{"formula": "bare monoclinic HfO2(-111)", "case": "one impact of a neutral 5 eV H atom, incident along the normal, aimed at a point 0.1 Å from the highest Hf atom, on a line that passes 1.69 Å from O at the top and 0.10 Å from Hf 0.9 Å below the top, slab at 0 K", "xc": "r2SCAN molecular dynamics", "remark": "one trajectory, not a mean", "greatest depth of the H (below the host's highest atom, negative above it) [Å]": -0.34, "closest approach of the projectile to any Hf atom [Å]": 1.25, "closest approach of the projectile to any O atom [Å]": 1.67, "greatest recoil energy of any of the slab's O atoms [eV]": 0.05, "greatest recoil energy of any of the slab's Hf atoms [eV]": 0.11}
{"formula": "Si-H scission by F⁻(aq) (SiGe model cluster: SiH(GeH3)2-H)", "case": "3 additional explicit water molecules, 1 M etchant, associative mechanism", "xc": "ωB97M-V/C-PCM//B3LYP-D4", "remark": "this method missed its lab check", "Gibbs energy barrier at 25 °C (largest rise from the reactants or any minimum reached first) [kJ/mol]": 119.6, "log10 of the Eyring rate per bond in s⁻¹ (25 °C, 1 mol/L of etchant)": -8.2}